In7GaSe8 (Cm), freestanding sheet, 1-layer / DFT (LDA) / theoretical bandgap 1.42 eV
CaF2 (Fm-3m), Mg incorporated on the Ca sublattice (Mg_Ca), on 1 of 16 sublattice sites / DFT (r2SCAN) / length of lattice vector a 5.410 Å / ⟨dNN⟩ (dopant site, 8-fold coordination) 2.228 Å / volume change per atom -1.626 %
L10 PdCd / DFT (LDA) / theoretical bandgap 0.00 eV
WCr5 (P-1) / HISS+SOC / V/N 12.0 Å³ per atom
Sr3CaZn2(110) surface (P4mm), 8.1 Å thick layer / DFT (PBEsol) (remark: doubtful) / DOS near EF (about ±0.2 eV) 0.910 states/eV per atom
AlSiO3(10-10) surface (P-31m), 16.4 Å thick layer / r2SCAN+D4 / IP 6.11 eV
Ru4Ni (Immm) / DFT (r2SCAN) / length of lattice vector a 2.669 Å / lattice parameter b 3.705 Å / c lattice constant 13.15 Å / crystallographic density Dx 11.82 g/cm3 / average nearest-neighbor distance ⟨dNN⟩ 2.566 Å / min. internuclear distance 2.545 Å
Ca6VSO7 (F-43m) / hybrid DFT (HSE06) / largest local spin magnetic moment μ_spin 1.052 μ_B
CuGa2AsTe2 (I-4m2) / PET-MAD-S 1.6 (machine-learned potential) / V/N 25.9 Å³ per atom
Hf4ZnGaN2 (P-6m2), Co incorporated on the Zn sublattice (Co_Zn), on 1 of 4 sublattice sites / DFT (r2SCAN) (remark: doubtful) / substitutional energy 1.11 eV
Co4W2SiGe3 (Amm2) / DFT (PBEsol) / V/N 12.9 Å³ per atom
beta-NaS (P63/mmc) / SevenNet-0 (machine-learned potential) / bulk modulus K 22 GPa